Crystal  Case  Theory  Remark  Shortest bond length Cu-Cu [Å]  Longest bond length Cu-Cu [Å]  Shortest bond length Cu-C (to the adsorbate) [Å]  Longest bond length Cu-C (to the adsorbate) [Å]  Bond length Cu-Co (to the adsorbate) [Å]
adsorbate-free Cu (100) facet  surface Cu atom (bonded to 8 Cu, and to 2 C and Co of the adsorbate; 0.1 Å above the adsorbate-free surface's top heavy atom) beside the adsorbed product of the step CoCp(CO)2 → Co(C5H5)(CO)* + CO*, surface coverage 0.99 nm⁻²  r2SCAN+rVV10  the product may have lower forms  2.50  2.61  2.31  2.45  2.49